Task: estimate the r²SCAN+rVV10 with HSE06 band edges result for a F-for-S substitution (FS) in SrS₃ (Aea2, no. 41) (crystallographic site 8b, atomic coordinates (0.14, 0.17, 0.64)) (remark: further charges may be stable).
Answer: acceptor ionization energy (0/-) 0.21 eV and (0/-) acceptor level below the conduction band 1.81 eV

Q: What does HSE06 give for the As self-interstitial (Asᵢ) in B₂AsP (P-4m2, no. 115)?
A: The (+/0) donor level above the valence band is 0.18 eV, the donor ionization energy (+/0) is 1.62 eV, the acceptor ionization energy (0/-) is 0.99 eV and the (0/-) acceptor level below the conduction band is 0.81 eV.